First-principles data

InAl3P4 [No. 215], Si-for-In substitution, an ordered alloy, in the growth that favours it most, with chemical potentials relative to the elements of 0 eV for Si and -0.39 eV for In
functional: r²SCAN with HSE06 band edges
remark: not checked against measurements
formation energy (charge +1, Fermi level at VBM): -1.26 eV
formation energy (charge -1, Fermi level at VBM): 3.82 eV
formation energy ΔEf with the Fermi level at the center of the bandgap: -0.06 eV

rearranged form of fluorinated wurtzite ZnO(10-10), with F, recoil ejection of F from the surface, kick along the outward normal to the F atom, which has 3 F-Zn bonds to the surface and lies 1.93 Å below the highest atom, 1.34 nm² cell at 0 K, one trajectory after a recoil of 7.238 eV
functional: r²SCAN molecular dynamics
peak restoring force on F: 2.74 eV/Å
outward normal displacement of F at peak force: 1.34 Å
ejection angle from the surface normal as the F clears the surface: 14 degrees
lateral kinetic energy of the F atom as it clears the surface: 0.05 eV
kinetic energy of the substrate when F clears the surface: 0.24 eV
maximum atomic displacement in the slab as the F atom clears the surface: 0.34 Å

HfAl2O5 in the amorphous state, reaction Hf-O + H2 → Hf-H + H-O of one molecule with one Hf-O bond, at one 2.07 Å bond picked for a low product, with the attacked Hf bonded to 7 O, and the leaving O to 2 Al and 1 Hf at angles of 103° and 104° to the bond
functional: transition-state theory on r²SCAN+rVV10
remark: not checked against measurements; a learned potential made the glass; the search is unsure in glasses with a metal; rough, as the saddle's unstable mode wasn't resolved; the attacked bond doesn't fully break; a higher saddle may lie on the way; no tunnelling or back reaction
lg k at 400 °C (rate constant k in s⁻¹, reactant molecule already beside the bond): 4.0
log10 of the reaction rate per bond in s⁻¹ at 400 °C, in equilibrium with the gas at 1 bar: -6.6
lg k at 900 °C (rate constant k in s⁻¹, reactant molecule already beside the bond): 7.3
log10 of the reaction rate per bond in s⁻¹ at 900 °C, in equilibrium with the gas at 1 bar: -1.2

Ir single adatom on one-layer MoS2, 1.5% biaxial stretch
functional: PBEsol
remark: the same calculation in r2SCAN+rVV10 missed its lab check on metal adatoms
E_ads (vs. isolated atom, negative = bound): -4.171 eV

amorphous gallium zinc oxide with an atomic Ga:Zn ratio of 2:1, O atom (bonded to 1 Ga and 3 Zn; 3.66 Å from the defect) at an O vacancy holding one H (charge -1; as H on metal; the missing O was bonded to 2 Ga and 2 Zn; nearest metals Ga at 1.8 Å, Zn at 2.1 Å, Zn at 2.1 Å, Ga at 2.4 Å and Ga at 3.3 Å)
functional: LAK on r²SCAN geometries
remark: such values missed their lab check; a learned potential made the glass; metals trap two of the electrons; includes a lasting rearrangement of the glass
C_Q (e²qQ/h) of ¹⁷O: -3.88 MHz

Si2H6 adsorbate on a tetragonal MoSi2(112) slab with Si termination and a pre-existing Br adlayer of 6.5 atoms nm⁻², 1.24 nm² cell
functional: optB88-vdW//rev-vdW-DF2
remark: the same calculation in rev-vdW-DF2 missed its lab check on clean surfaces; the surface itself rearranges; the layer has a lower arrangement that the search missed
ΔE_ads (negative for stable adsorption): -0.47 eV
change in adsorption energy relative to the clean surface (positive = weaker binding): -0.01 eV

attack of H3PO4(aq) that breaks the Si–N bond of SiF3-NHSiH3 (a cluster representing silicon nitride), 2 further explicit waters, etchant at 1 mol/L, associative path
functional: LC-ωPBE-D3(BJ)/SMD//B3LYP-D4
remark: this method missed its lab check; in ωB97M-V/SMD it lies below a neighboring minimum, so is no barrier from that side
ΔG_TS1 relative to the sum of the isolated reactants (Si–O bond making, T = 25 °C): 30.5 kJ mol⁻¹

bare W(110), intact adsorbed Sn(NMe2)4, coverage 0.88 per nm²
functional: r²SCAN on r²SCAN+rVV10 geometries
remark: at best metastable, as a reacted form is lower
WF after adsorption: 3.91 eV

sapphire (alumina), pair made of a Mg-for-Al substitution and a F-for-O substitution, charge +1, spin 1/2, about C1 symmetry, nucleus: F with 2 Al at 1.88 to 2.06 Å and 1 Mg at 1.93 Å, part of the defect, 4.11 Å from the atom with the most spin
functional: HSE06
remark: HSE06, which gave the structure, may spread the hole too far
∫(ρ↑ − ρ↓) dV over the atom's Voronoi cell: 0.000 electrons

the reaction HfF3* → HfF2* + F* on Si-terminated HfSi(210) (axes b < c < a)
functional: rev-vdW-DF2
transition-state Hf–F bond length for the bond being broken: 2.77 Å
ν‡ (magnitude of the imaginary frequency, fixed slab): 64 cm⁻¹
net QTAIM charge on the adsorbate in the transition state: -0.48 e
ΔZPE‡ (forward): -0.01 eV

amorphous gallium zinc oxide with an atomic Ga:Zn ratio of 1:1, O atom (bonded to 2 Ga and 1 Zn; 3.86 Å from the defect) at interstitial H (charge -1; as H on metal; nearest metals Zn at 1.7 Å, Zn at 1.8 Å, Zn at 2.3 Å, Zn at 2.4 Å and Zn at 2.7 Å)
functional: r2SCAN
remark: not checked against measurements; a learned potential made the glass; usually not the lowest form at this charge; includes a lasting rearrangement of the glass; without the cell's charged background, about 0.2 eV higher per unit of positive charge; with the core hole its sign may differ
initial-state O 1s core-level shift (CLS) from the mean O binding energy in the defect-free film: -0.21 eV
defect-induced initial-state shift in the O 1s binding energy of the same atom: -0.21 eV

3C-silicon carbide [No. 216], Co-for-Si substitution, net spin 3 μB at charge 0 and 4 μB at charge -1, in a metastable form at charge 0
functional: DD-r²SCAN
remark: the spin is unsure; such values missed their lab check
photoluminescence linewidth at 0 K for recombination of a conduction-band electron with the defect in charge state 0: 0.37 eV
free-to-bound emission linewidth at 0 K (hole capture in charge state -1): 0.31 eV